| crystal | symmetry | system | method | result |
|---|---|---|---|---|
| AlTlZnSe3Te | #1 | -1.5% biaxial strain in the (001) plane, other dimensions held | HSE06 | calculated E_g^dir 1.320 eV; energy relative to the unstrained structure 3.326 meV per atom; average in-plane stress (tensile positive) -1.321 GPa |
| TiHfMg2O6 | #146 | +0.75% uniaxial strain along [0001] | HISS | calculated E_g^dir 6.332 eV |